Calculated properties

monoclinic Na2ZrCl6 by diffusion Monte Carlo on cohesion (with LDA's fixed nodes) -> cohesive energy E_coh from diffusion quantum Monte Carlo 3.94 eV/atom
SrAlSiH (space group P3m1) by diffusion Monte Carlo on cohesion (with LDA's fixed nodes) -> cohesive energy E_coh from diffusion quantum Monte Carlo 3.51 eV/atom
ZrSe3 (space group P21/m) by diffusion Monte Carlo on cohesion (with LDA's fixed nodes) -> cohesive energy E_coh from diffusion quantum Monte Carlo 4.62 eV/atom
H (space group P63/mmc) by diffusion Monte Carlo on cohesion (with LDA's fixed nodes) -> cohesive energy E_coh from diffusion quantum Monte Carlo 2.38 eV/atom [experiment: H2 (solid, P63/mmc): cohesive energy 2.25 eV per atom (heat of atomization at melting point)]
orthorhombic (H3O)F (space group Pnma) by diffusion Monte Carlo on cohesion (with LDA's fixed nodes) -> cohesive energy E_coh from diffusion quantum Monte Carlo 3.48 eV/atom
SiPN3 (space group Cc) by diffusion Monte Carlo on cohesion (with LDA's fixed nodes) -> cohesive energy E_coh from diffusion quantum Monte Carlo 5.33 eV/atom
tetragonal NaLaS2 (space group I4_1/amd) by diffusion Monte Carlo on cohesion (with LDA's fixed nodes) -> cohesive energy E_coh from diffusion quantum Monte Carlo 4.98 eV/atom
cubic K2NaScCl6 (space group Fm-3m) by diffusion Monte Carlo on cohesion (with LDA's fixed nodes) -> cohesive energy E_coh from diffusion quantum Monte Carlo 3.83 eV/atom
tetragonal AlPO4 (space group I-4) by diffusion Monte Carlo on cohesion (with LDA's fixed nodes) -> cohesive energy E_coh from diffusion quantum Monte Carlo 5.92 eV/atom
monoclinic Mg2Al2SbN5 (space group P2_1) by diffusion Monte Carlo on cohesion (with LDA's fixed nodes) -> cohesive energy E_coh from diffusion quantum Monte Carlo 4.71 eV/atom
SrCaSi (space group Pnma) by diffusion Monte Carlo on cohesion (with LDA's fixed nodes) -> cohesive energy E_coh from diffusion quantum Monte Carlo 3.17 eV/atom
B2SeS (space group R3m) by diffusion Monte Carlo on cohesion (with LDA's fixed nodes) -> cohesive energy E_coh from diffusion quantum Monte Carlo 4.71 eV/atom
alpha-BeH2 (space group Ibam) by diffusion Monte Carlo on cohesion (with LDA's fixed nodes) -> cohesive energy E_coh from diffusion quantum Monte Carlo 2.80 eV/atom
ZrSeS (space group P3m1) by diffusion Monte Carlo on cohesion (with LDA's fixed nodes) -> cohesive energy E_coh from diffusion quantum Monte Carlo 5.53 eV/atom
NaMgI3 (space group C2/m) by diffusion Monte Carlo on cohesion (with LDA's fixed nodes) -> cohesive energy E_coh from diffusion quantum Monte Carlo 2.69 eV/atom
trigonal BaBePH (space group P3m1) by diffusion Monte Carlo on cohesion (with LDA's fixed nodes) -> cohesive energy E_coh from diffusion quantum Monte Carlo 3.46 eV/atom
Li3Sc(BO3)2 (space group P21/c) by diffusion Monte Carlo on cohesion (with LDA's fixed nodes) -> cohesive energy E_coh from diffusion quantum Monte Carlo 5.97 eV/atom
rhombohedral Al4C3 (space group R-3m) by diffusion Monte Carlo on cohesion (with LDA's fixed nodes) -> cohesive energy E_coh from diffusion quantum Monte Carlo 5.51 eV/atom
bcc TeF6 (space group Im-3m) by diffusion Monte Carlo on cohesion (with LDA's fixed nodes) -> cohesive energy E_coh from diffusion quantum Monte Carlo 3.01 eV/atom
tetragonal Be5As2Se2 (space group P-4m2) by diffusion Monte Carlo on cohesion (with LDA's fixed nodes) -> cohesive energy E_coh from diffusion quantum Monte Carlo 3.61 eV/atom
orthorhombic Y(NH2)Te (space group Pnma) by diffusion Monte Carlo on cohesion (with LDA's fixed nodes) -> cohesive energy E_coh from diffusion quantum Monte Carlo 4.34 eV/atom
monoclinic NaAgF4 (space group C2/m) by diffusion Monte Carlo on cohesion (with LDA's fixed nodes) -> cohesive energy E_coh from diffusion quantum Monte Carlo 2.93 eV/atom
scheelite-type KIO4 by diffusion Monte Carlo on cohesion (with LDA's fixed nodes) -> cohesive energy E_coh from diffusion quantum Monte Carlo 2.89 eV/atom
monoclinic B4C (space group Cm) by diffusion Monte Carlo on cohesion (with LDA's fixed nodes) -> cohesive energy E_coh from diffusion quantum Monte Carlo 6.46 eV/atom [experiment: B4C (R-3m): cohesive energy 3020 kJ/mol]
tetragonal Be3P2 (space group I-42d) by diffusion Monte Carlo on cohesion (with LDA's fixed nodes) -> cohesive energy E_coh from diffusion quantum Monte Carlo 3.64 eV/atom
anti-Ruddlesden–Popper Ca4As2O (space group I4/mmm) by diffusion Monte Carlo on cohesion (with LDA's fixed nodes) -> cohesive energy E_coh from diffusion quantum Monte Carlo 4.12 eV/atom
orthorhombic BaCu2O4 (space group Fmmm) by diffusion Monte Carlo on cohesion (with LDA's fixed nodes) -> cohesive energy E_coh from diffusion quantum Monte Carlo 3.88 eV/atom
rhombohedral As2Se2S (space group R-3m) by diffusion Monte Carlo on cohesion (with LDA's fixed nodes) -> cohesive energy E_coh from diffusion quantum Monte Carlo 2.74 eV/atom
SeO2 (space group P42/mbc) by diffusion Monte Carlo on cohesion (with LDA's fixed nodes) -> cohesive energy E_coh from diffusion quantum Monte Carlo 3.28 eV/atom
monoclinic TeSeO4 (space group P2_1) by diffusion Monte Carlo on cohesion (with LDA's fixed nodes) -> cohesive energy E_coh from diffusion quantum Monte Carlo 3.39 eV/atom
α-Be3N2 by diffusion Monte Carlo on cohesion (with LDA's fixed nodes) -> cohesive energy E_coh from diffusion quantum Monte Carlo 5.18 eV/atom
IO3 (space group C2/m) by diffusion Monte Carlo on cohesion (with LDA's fixed nodes) -> cohesive energy E_coh from diffusion quantum Monte Carlo 2.23 eV/atom